Al₂BiLaO₆ in Fm3̄m; DFT-PBEsol (remark: without LO-TO splitting); highest zone-center phonon: 787 cm-1
SnRu₃YSi in P6̄m2; DFT-PBEsol; magnetic moment: 0.1 μB/atom
In₃NPAs in P3m1, +3% biaxial strain in the (0001) plane; PET-OMAD-S (machine-learned potential); energy relative to the unstrained cell: 15.44 meV/atom; mean in-plane stress, positive in tension: 3.490 GPa
Ga₆InAlAs₈ in I4̄2m, +1% uniaxial strain along [100]; HSE06@PBE; calculated smallest direct gap: 1.390 eV
hafnium zirconate (HfZrO₄) in P2₁, +1.2% biaxial strain in the (001) plane; DFT-PBEsol; volume: 11 Å³/atom
Sn₃MgO₄ in P4mm; revTPSS; calculated smallest direct gap: 1.753 eV
Hf₃La₂SrO₉ in P3̄m1; DFT-r2SCAN (remark: doubtful: it includes the strain energy of another functional's geometry); formation energy: -3.6 eV/atom
Ti3AlC2 in P63/mmc; DFT (LDA); density of states within about 0.4 eV of the Fermi level: 0.327 states/eV per atom